{"compound": "rhombohedral MnSiN2", "space_group": "R-3m", "system": "with the lattice vectors of MnCN2", "method": "vdW-DF-C09", "magnetic moment per atom [μB/atom]": 0.00}
{"compound": "rhombohedral In5N3P2", "space_group": "R3m", "method": "DFT (r2SCAN)", "DOS near E_F (about ±0.2 eV) [states/eV per atom]": 0.070}